At the r²SCAN level, the Σ33(714)[112̄] STGB in an fcc copper bicrystal shows a distance from the center of the largest interstitial hole to the nearest nucleus of 2.10 Å.